Computed values

As4 Hf1 Pd4 Ti1 Zr1 [Pm] / r2SCAN / electric field gradient V_zz at Hf 10.7 ×10²¹ V/m² / η of the EFG at Hf 0.75 / Hf quadrupolar coupling magnitude 872 MHz / maximum hafnium nuclear quadrupole resonance (NQR) frequency 176 MHz / electric field gradient V_zz at Zr -2.93 ×10²¹ V/m² / η of the EFG at Zr 0.24
Pt2Te3 [R-3m] / r2SCAN+rVV10 / unscreened plasma frequency 3.59 eV / √⟨v_F²⟩ 6.79 ×10⁵ m/s / product of resistivity and mean free path 27.0 ×10⁻¹⁶ Ω m² / ω_p,min 2.33 eV / maximum plasma energy ħω_p 4.08 eV / ρ_0λ along the best axis 21.0 ×10⁻¹⁶ Ω m²